With r2SCAN-D4//PBE0-D3(BJ), we obtain for the gas-phase reaction SnCl3(OiPr) → SnCl3(OH) + propene (remark: not checked against measurements) an enthalpy of activation, ΔH‡, at T = 298 K for one step of 204.9 kJ mol⁻¹. With harmonic transition-state theory on RPBE//rev-vdW-DF2, we obtain for the reaction CH2CCH2* → CH2C* + CH2* on Si-terminated tetragonal WSi2(112) (remark: the surface itself rearranges) a log₁₀ of the forward rate constant kf (s⁻¹) at 200 °C of 3.6, a log₁₀ of the forward rate constant kf (s⁻¹) at 300 °C of 5.2, a log₁₀ of the forward rate constant kf (s⁻¹) at 400 °C of 6.3, a log10 kb (s⁻¹ per site, unit coverages) at 300 °C of 6.6 and a log10 of the probability of reaction per surface impingement from the gas at 300 °C of -2.1. Calculations on the gas-phase dissociative electron attachment e⁻ + Te(NMe2) → Te + NMe2⁻ with PBE0-D3(BJ)//ωB97X-D3(BJ) (remark: not checked against measurements) yield a thermodynamic threshold (T = 0 K) of 1.49 eV. Calculations on cyclo[C(C(C)(CH₃))CCHC(CH₃)(O)CHCH]_ad → cyclo[C(C(C)(CH₂))CCHC(CH₃)(O)CHCH]_ad + H_ad on the (10-11) surface of Ru with optB88-vdW//rev-vdW-DF2 (remark: the same calculation in rev-vdW-DF2 missed its lab check) yield an activation energy from the adsorbed reactant of 0.72 eV. With DFT-r2SCAN, we obtain for an O atom (bonded to 1 In, 1 Ga and 1 Zn; 2.13 Å from the defect) at interstitial H (charge +1; as a hydroxyl; nearest metals Ga at 2.4 Å, Ga at 2.6 Å, Zn at 2.6 Å, Zn at 2.9 Å and Ga at 3.0 Å) in low-density amorphous structure of InGaZnO₄ at 5.53 grams per cubic centimetre (remark: such values missed their lab check; a learned potential made the glass; the sign means little, as η is near 1) an electric quadrupole coupling constant C_Q of the O-17 nucleus of 1.98 MHz and an electric field gradient asymmetry parameter of 0.96. With PBE0-D3(BJ), we obtain for the gas-phase reaction InCl3(NHMe2) → InCl3 + HNMe2 (remark: this method missed its lab check) a bond dissociation enthalpy at 298 K of 141.4 kJ mol⁻¹ and an entropy of reaction at 298 K and 1 bar of 159 J/(mol K). With RPBE + defect scattering theory, we obtain for interstitial F in Al3Ti [I4/mmm] (D022 structure) (remark: not checked against measurements) a Tr(Δρ0)/(3c) (c → 0) of 18.1 μΩ cm per at.%. With r2SCAN-D4//ωB97X-D3(BJ), we obtain for the gas-phase dissociative ionization e⁻ + RhCp(cod) → Rh(cod) + Cp⁺ + 2 e⁻ (cod: 1,5-cyclooctadiene) (remark: not checked against measurements) a thermodynamic threshold (T = 0 K) of 12.09 eV. Calculations on gaseous SiPh(OMe)⁺ (doublet, cation of: methoxo(phenyl)silicon) with ωB97X-D3(BJ) yield a ZPE correction of 3.674 eV. With ωB97M-V/SMD//B3LYP-D4, we obtain for aqueous-phase scission of the germanium–tin bond in GeH₂(OH)-SnH₃ (a molecular model for GeSn) by the F⁻ ion (3 additional explicit water molecules, 1 M etchant, direct pathway without adduct formation) (remark: this method missed its lab check; the change with temperature is unreliable) a Δ‡G at 80 °C (greatest increase from the reactants or any preceding local minimum) of 140.4 kJ mol⁻¹ and a common logarithm of the transition-state theory (TST) rate per bond per second in 1 molar etchant at 80 °C of -7.9. Calculations on the reaction OH* → H* + O* on Co(0001) with optB88-vdW//rev-vdW-DF2 (remark: the same calculation in rev-vdW-DF2 missed its lab check) yield an activation energy from the adsorbed reactant of 1.06 eV. With DFT-r2SCAN, we obtain for the C_O–Hᵢ complex in ZrHfO₄ [Pc] (ferroelectric orthorhombic phase with alternating (001) planes of Hf and Zr, q = -1, at the O site neighboring 2 Hf at 2.12–2.24 Å and 2 Zr at 2.15–2.26 Å) (remark: such values missed their lab check, which had only other elements) a Zr 3d binding-energy shift from the defect-free crystal in the initial-state approximation (average of 2 atoms 2.2 Å from the defect center) of -0.66 eV and a Zr 3d EB(defective) − EB(pristine) in the initial-state picture for an atom 3.5 Å from the defect centre of -0.22 eV. With DFT-HSE06, we obtain for a Tiᵢ center in cubic BAs a shortest Ti–B separation, defect charge +2 of 2.13 Å, a shortest Ti–B separation, defect charge 0 of 2.05 Å and a shortest Ti–B separation, defect charge -1 of 2.06 Å. With HSE06 on r2SCAN geometries, we obtain for an In atom (bonded to 5 O; 3.83 Å from the defect) at an O vacancy holding one H (charge +1; as H on metal; the missing O was bonded to 2 In, 1 Ga and 1 Zn; nearest metals Ga at 1.9 Å, In at 2.4 Å, In at 2.5 Å, Zn at 2.6 Å and In at 3.4 Å) in non-crystalline In–Ga–Zn oxide with [In]:[Ga]:[Zn] = 3:1:1 (remark: such values missed their lab check, which had only other elements; a learned potential made the glass) a ¹¹⁵In nuclear quadrupole coupling constant (C_Q) of -286 MHz. With ωB97M-V//ωB97X-D3(BJ), we obtain for gaseous Ga(tBu)3 (name: tris(tert-butyl)gallium) a C 2p character of the orbital vacated on vertical ionization of 62 %, a H 1s character of the orbital vacated on vertical ionization of 17 %, a Ga 4p character of the orbital vacated on vertical ionization of 16 % and an RMS radius of the vertically ionized orbital of 2.4 Å. Calculations on the reaction Si-CH3 + H2 → Si-H + CH4 of one molecule with one Si-CH3 bond in organosilicate glass (SiCOH) in porous form (methyl:Si = 2:3, cell formula Si₂₇C₁₈O₄₅H₅₄) (single site chosen for a low-energy product: bond length 1.83 Å, Si under attack with 3 O and 1 C neighbors, departing C with 3 H and 1 Si neighbors and angles to the bond of 110°, 110° and 111°) with PBE0-D3(BJ) on r2SCAN+rVV10 geometries (remark: not checked against measurements; the glass is a bond-switching model) yield a pre-reaction complex (PRC) formation energy from the free gas molecule and the empty glass host of 0.27 eV. With r2SCAN+rVV10, we obtain for the reaction P-O + NH3 → P-NH2 + H-O of one molecule with one P-O bond in amorphous Si₂₈B₆P₄O₇₅ (BPSG, 3 B : 2 P : 14 Si) (at one 1.56 Å bond selected for a low transition-state energy, attacked P coordinated by 4 O, leaving O by 1 B and 1 P, P–O–B angle 110°) (remark: this method missed its lab check on reaction energies; the glass is a bond-switching model; other bonds change too; includes a lasting rearrangement of the glass) an overall reaction energy from the free gas molecule and guest-free glass to the product (negative if downhill) of -0.16 eV. With binary-encounter-Bethe (BEB) theory on Hartree-Fock orbitals with an ωB97M-V threshold, we obtain for gaseous Mo(EtCp)2H (name: bis(ethylcyclopentadienyl)hydridomolybdenum) (remark: not checked against measurements; Hartree-Fock's electronic state may differ from DFT's) a Maxwellian electron-impact ionization rate coefficient at Te = 2 eV of 2.1e-15 m³/s, a Maxwellian electron-impact ionization rate coefficient at Te = 3 eV of 1.2e-14 m³/s, a Maxwellian electron-impact ionization rate coefficient at Te = 5 eV of 6.1e-14 m³/s and a Maxwellian electron-impact ionization rate coefficient at Te = 10 eV of 2.8e-13 m³/s. Calculations on an M-phase (P21/c) ZrO₂ (011) film with 8 layers of metal ions and vacuum on both sides (H₂O adsorbed on both faces, 2 per 38 Å² on each) with PBEsol on r2SCAN+rVV10 geometries (remark: the same calculation in r2SCAN+rVV10 missed its lab check) yield a surface formation energy (mean of both faces, relative to the crystal and free H2O at 0 K) of 0.15 J/m² and an E_ads per H₂O on the clean slab (negative if exothermic) of -1.580 eV. Calculations on a Hf atom (in Cl3Hf; bonded to 3 Cl, and to 3 O of the surface) of the adsorbed product of the step O-H* + HfCl4 → O-HfCl3* + HCl on (010) β-Ga₂O₃ hydroxylated to 5.8 bridging and 5.8 terminal OH/nm² (0.73 nm⁻² coverage) with PBEsol ΔSCF on r2SCAN+rVV10 geometries (remark: its lab check passed, but had no case like this; its calibration, in a metal, may not carry over; the product may have lower forms; less sure for a transition metal in a compound) yield a binding energy Eb of the hafnium 4f7/2 level with respect to the vacuum level of the surface without adsorbates (calibrated to one measured line) of 21.90 eV. With ωB97M-V/SMD//B3LYP-D4, we obtain for the reaction of H₂O₂ with Hf(OH)₃–OHf(OH)₃ (model compound for HfO₂) in water that cleaves the Hf–O linkage but not the reagent's O–O bond (3 additional explicit H₂O, etchant at 1 mol L⁻¹, path starting with binding of the new group at the metal center) (remark: this method missed its lab check; includes the metal's uptake of water; the metal may hold too few waters; forms with a further bridge, which can be much lower, were left out) a free-energy change from the separated reactants to the third intermediate at 25 °C (scissile bond intact, incoming non-water group coordinated to the metal) of -92.6 kJ mol⁻¹, a Gibbs energy ΔG of the 2-fold H-transfer transition state TS4 referenced to the separate reactants at 25 °C of -38.0 kJ mol⁻¹, a Gibbs energy of the fourth intermediate relative to the separated reactants (with the bond whole and a new group other than water on the metal, 25 °C) of -46.6 kJ/mol, a relative Gibbs energy of transition state 5 (Hf–O scission, 25 °C, separated reactants = 0) of -38.4 kJ mol⁻¹ and a G_rel of the product complex (25 °C, reference: infinitely separated reactants) of -51.3 kJ mol⁻¹. Calculations on the reaction Ta(CH3C(CH2)CH3)I4* → TaI4* + CH3C(CH2)CH3* on Al-terminated Al3Ta(110) with RPBE//rev-vdW-DF2 (remark: this method puts whole depositions too far uphill) yield a reaction energy for separately adsorbed reactants and products of -1.47 eV. Calculations on the gas-phase reaction WI6 + H2O → WI5(OH) + HI with r2SCAN-D4//PBE0-D3(BJ) (remark: not checked against measurements) yield an enthalpy of reaction at 298 K of -10.3 kJ mol⁻¹. With rev-vdW-DF2//r2SCAN+rVV10, we obtain for bis(diethylamino)silane adsorbed on a full inhibitor layer of (dimethylamino)trimethylsilane (bound by SiMe3(NMe2) + H* → SiC3H9* + C2H7N; 2.8 per nm²), less one molecule per cell, on amorphous SiO2 with 4.1 OH per nm² (1.45 nm² cell) (remark: not checked against measurements; one patch of a glass that a learned potential made; the slab has a lower form) a molecular ΔE_ads (negative for binding) of -0.64 eV.